NbS<sub>4</sub>Y [No. 13], on the lattice of LaNbS4 by GGA-PBEsol -> lowest zone-center optical phonon frequency (negative if imaginary) 74.85 cm-1
Hg<sub>2</sub>InKSe<sub>4</sub> [No. 23] by r²SCAN -> lowest zone-center optical phonon frequency (negative if imaginary) 35.84 cm-1, direction-averaged optical dielectric constant 5.795, long-wavelength index of refraction (isotropic average) 2.407
Al<sub>2</sub>C<sub>2</sub>TaTi<sub>3</sub> [No. 156] by GGA-PBEsol -> lowest zone-center optical phonon frequency (negative if imaginary) 86.01 cm-1
GeHf<sub>2</sub> [No. 140], -1% biaxial strain in the (001) plane by r²SCAN -> lowest zone-center optical phonon frequency (negative if imaginary) 95.49 cm-1
ordered K<sub>2</sub>Te<sub>0.5</sub>Se<sub>0.5</sub> [No. 123], on the lattice of Rb4TeSe by HSE -> lowest zone-center optical phonon frequency (negative if imaginary) 48.93 cm-1
BaN<sub>8</sub>OSi<sub>6</sub> [No. 44], at 3 GPa by GGA-PBEsol -> lowest zone-center optical phonon frequency (negative if imaginary) 60.35 cm-1, direction-averaged optical dielectric constant 4.296, long-wavelength index of refraction (isotropic average) 2.073
Cd<sub>2</sub>RaSb<sub>2</sub> [No. 164], on the lattice of RaCd2As2 by HSE -> lowest zone-center optical phonon frequency (negative if imaginary) 49.17 cm-1
GaIr<sub>2</sub>Mn [No. 123] by r²SCAN -> lowest zone-center optical phonon frequency (negative if imaginary) 105.7 cm-1
N<sub>2</sub>STi<sub>2</sub> [No. 139] by GGA-PBEsol -> lowest zone-center optical phonon frequency (negative if imaginary) 81.31 cm-1
HgSiF<sub>6</sub> (mercuric silicofluoride) [No. 148] by r²SCAN -> lowest zone-center optical phonon frequency (negative if imaginary) 112.3 cm-1, direction-averaged optical dielectric constant 2.377, long-wavelength index of refraction (isotropic average) 1.542, n<sub>e</sub> − n<sub>o</sub> 0.013
Ta<sub>3</sub>W<sub>2</sub>Zr [No. 123] by vdW-DF3-opt1 -> lowest zone-center optical phonon frequency (negative if imaginary) 61.31 cm-1
InLuZn<sub>2</sub> [No. 225] by GGA-PBEsol -> lowest zone-center optical phonon frequency (negative if imaginary) 113.8 cm-1, electron-phonon coupling parameter 0.249, electron mean free path at room temperature 13.90 nm